SiCl(CH3)3(ads) → Si(CH3)3(ads) + Cl(ads) on the Ni(111) surface; harmonic transition-state theory on optB88-vdW//rev-vdW-DF2 (remark: the same calculation in rev-vdW-DF2 missed its lab check on barriers); log10 k_f(200 °C) in s⁻¹ 4.0; log10 k_f(300 °C) in s⁻¹ 5.4; log10 k_f(400 °C) in s⁻¹ 6.4; log10 of the site-normalized backward rate constant in s⁻¹ at unit coverages, 300 °C 0.2; common logarithm of the reaction probability per molecule striking the surface from the gas at 300 °C -4.9